DFT results

## AlGeTe (space group R-3m)
r²SCAN results
ΔEf: -0.35 eV atom⁻¹

## Fe3Ir (space group P-6m2)
r²SCAN results
ΔEf: 0.05 eV atom⁻¹

## Ir2Si3 (space group R-3c)
r²SCAN results
ΔEf: -0.43 eV atom⁻¹

## IrIn5 (space group I4/mcm)
r2SCAN+rVV10 results
ΔEf: -0.18 eV atom⁻¹

## cesium tetrathioarsenate (Cs3AsS4) (space group I-43m)
r²SCAN results
ΔEf: -1.02 eV atom⁻¹

## Zr2CuGe4 (space group Cmcm)
r²SCAN results
ΔEf: -0.57 eV atom⁻¹

## Sc6GeS4 (space group Cmcm)
r²SCAN results
ΔEf: -1.75 eV atom⁻¹

## Th2OsSn (space group P2_1/m)
r2SCAN+rVV10 results
ΔEf: -0.52 eV atom⁻¹

## MnGaGe (space group P4/nmm)
r²SCAN results
ΔEf: -0.12 eV atom⁻¹

## Ca5SeS4 (space group I4/mmm)
r²SCAN results
ΔEf: -2.42 eV atom⁻¹

## NdVGe3 (space group P63/mmc)
r²SCAN results
ΔEf: -0.57 eV atom⁻¹

## Ga2GeTe (space group I-42d)
r²SCAN results
ΔEf: -0.24 eV atom⁻¹

## Th3Sn2N2 (space group C2/m)
r2SCAN+rVV10 results
ΔEf: -1.37 eV atom⁻¹

## zinc-blende cobalt mononitride
r²SCAN results
ΔEf: 0.15 eV atom⁻¹

## ScIn3S6 (space group R3)
r2SCAN+rVV10 results
ΔEf: -1.10 eV atom⁻¹

## manganese(II) selenate (MnSeO4) (space group Cmcm)
r2SCAN+U results
ΔEf: -1.31 eV atom⁻¹

## orthorhombic caesium calcium iodide (space group Pnma)
r²SCAN results
ΔEf: -1.86 eV atom⁻¹

## CaMn4Al8 (space group I4/mmm)
r²SCAN results
ΔEf: -0.29 eV atom⁻¹

## Li2AgAsS4 (space group I-42m)
r²SCAN results
ΔEf: -0.69 eV atom⁻¹

## Chevrel phase LuMo6S8
r²SCAN results
ΔEf: -1.03 eV atom⁻¹

## hollandite-type RbCr4O8
r2SCAN+U results
ΔEf: -2.18 eV atom⁻¹

## calcium ferrite-type strontium indium oxide
r²SCAN results
ΔEf: -2.25 eV atom⁻¹

## Ag2PbGeS4 (space group Ama2)
r²SCAN results
ΔEf: -0.41 eV atom⁻¹
measured: Ag2PbGeS4 (phase not stated): formation enthalpy = -303.6 kJ/mol (298 K, saturated solid solution based on the compound, extrapolated from 240-290 C, EMF)

## YU2O6 (space group Immm)
r²SCAN results
ΔEf: -3.75 eV atom⁻¹

## PrMn2Si2 (space group I4/mmm)
r²SCAN results
ΔEf: -0.61 eV atom⁻¹

## LaBi3Ni4O12 (space group P1)
r2SCAN+U results
ΔEf: -1.50 eV atom⁻¹

## Na2InCl5 (space group Cmcm)
r2SCAN+rVV10 results
ΔEf: -1.75 eV atom⁻¹

## Cd2MnTe3 (space group I-4m2)
HSEsol results
ΔEf: -0.59 eV atom⁻¹

## CaCoN (space group P4_2/mmc)
r²SCAN results
ΔEf: -0.71 eV atom⁻¹

## double perovskite NaLa2RuO6
r²SCAN results
ΔEf: -2.66 eV atom⁻¹

## ordered Ba0.2Sr0.8O (space group R-3m)
r2SCAN+U results
ΔEf: -2.99 eV atom⁻¹

## Ra2CuSeO6 (space group I4/mmm)
HSE results
ΔEf: -1.46 eV atom⁻¹